{"compound": "Ru2Co5", "space_group": "No. 166", "method": "SevenNet-0 (machine-learned potential)", "formation energy [eV per atom]": 0.11}
{"compound": "CsRbK4I6", "space_group": "C2/m", "method": "DFT (LDA)", "theoretical band gap [eV]": 3.95}